Calculations on the V_Na⁰ defect in Na2LiRhH6 (space group Fm-3m) (40-site supercell) with rSCAN yield a calculated widest gap near the Fermi level of 2.719 eV and a calculated gap between filled and empty levels of 0.000 eV.
Calculations on the I_Te defect in beryllium telluride (space group P42/mnm) (on 1 of 16 sublattice sites) with SCAN yield a calculated widest gap near the Fermi level of 2.229 eV and a calculated gap between filled and empty levels of 0.000 eV. When undoped BeTe (F-43m) is measured, the band gap is 2.8 eV.
With hybrid DFT (HSE06), we obtain for the V_Zn⁰ defect (site 3 of 4) in CdZn4Se2Te3 (space group Cm) (30-site supercell) a calculated widest gap near the Fermi level of 1.700 eV and a calculated gap between filled and empty levels of 0.000 eV.
Calculations on the P_Se defect in BaAl2Se2Te2 (space group Cccm) (on 1 of 8 sublattice sites) with hybrid DFT (HSE06) yield a calculated widest gap near the Fermi level of 1.370 eV, a calculated gap between filled and empty levels of 0.918 eV, a net spin moment of the cell of 1 μB and a largest spin moment on one atom of 0.318 μB.
With DFT-PBEsol, we obtain for the Se_Te defect (site 6 of 6) in Cd2ZnTe3 (space group P1) (on 1 of 12 sublattice sites) a calculated widest gap near the Fermi level of 0.613 eV and a calculated gap between filled and empty levels of 0.613 eV.
Calculations on the V_Ge⁰ defect in KNaGeO3 (space group Pna21) (48-site supercell) with PBE0 (remark: doubtful) yield a calculated widest gap near the Fermi level of 2.706 eV.
Calculations on the As_Se defect (site 1 of 4) in YPSe4 (space group P-1) (on 1 of 16 sublattice sites) with HSE06+D3(BJ) yield a calculated widest gap near the Fermi level of 1.346 eV and a calculated gap between filled and empty levels of 0.000 eV.
Calculations on the Sb_Ti defect in Li2Ag2TiS4 (space group I-42m) (on 1 of 4 sublattice sites) with RS-DDH (remark: doubtful) yield a calculated widest gap near the Fermi level of 1.283 eV.